Simulation summary

crystal	case	theory	remark	thermochemical threshold at 0 K [eV]
gas-phase reaction e + ReOF2 → ReF2 + O⁺ + 2e	-	B2GP-PLYP-D3(BJ)//ωB97X-D3(BJ)	not checked against measurements	20.67
gas-phase ion-pair dissociation e⁻ + CF3CH2OH → CF2CH2OH⁺ + F⁻ + e⁻	parent molecule: 2,2,2-trifluoroethanol	ωB97M-V//ωB97X-D3(BJ)	not checked against measurements	9.87
gas-phase dissociative electron attachment e⁻ + GeCl4(NHMe2) → GeCl4⁻ + HNMe2	-	ωB97M-V//ωB97X-D3(BJ)	not checked against measurements	-1.59
gas-phase dissociative ionization e⁻ + GaCl2(SMe) → GaCl2 + SMe⁺ + 2 e⁻	-	CCSD(T)//ωB97X-D3(BJ)	not checked against measurements	12.56
gas-phase electron-impact dissociative ionization Si(SiH3)Cl2 + e⁻ → SiH3⁺ + SiCl2 + 2e⁻	-	PBE0-D3(BJ)//ωB97X-D3(BJ)	not checked against measurements	9.92
the gas-phase dissociative electron attachment e⁻ + Ag(OH) → Ag + OH⁻	-	B2GP-PLYP-D3(BJ)//ωB97X-D3(BJ)	not checked against measurements	0.57
the gas-phase dissociative electron attachment e⁻ + SiBr(OMe) → SiBr + OCH3⁻	-	r2SCAN-D4//ωB97X-D3(BJ)	not checked against measurements	3.11
gas-phase dissociative ionization e⁻ + SiCl2(OEt) → SiCl2⁺ + OEt + 2 e⁻	-	CCSD(T)//ωB97X-D3(BJ)	not checked against measurements; a structure keeps a stray imaginary mode	12.69
dissociative electron capture by gaseous GeCl(OH)2 to give Ge(OH)2⁻ and atomic chlorine	-	ωB97M-V//ωB97X-D3(BJ)	not checked against measurements	1.75
gas-phase dissociative electron attachment e⁻ + AsCl2(OEt) → AsCl(OEt)⁻ + Cl	-	B2GP-PLYP-D3(BJ)//ωB97X-D3(BJ)	not checked against measurements	2.07
gas-phase electron–PtOF collision process yielding the PtF⁺ fragment ion, a neutral O atom and 2 free electrons	-	B2GP-PLYP-D3(BJ)//ωB97X-D3(BJ)	not checked against measurements; a ground state's spin is unsure	14.28
the gas-phase dissociative electron attachment e⁻ + AlMe2(CH2Ph) → AlMe(CH2Ph) + CH3⁻	-	B2GP-PLYP-D3(BJ)//ωB97X-D3(BJ)	not checked against measurements	3.50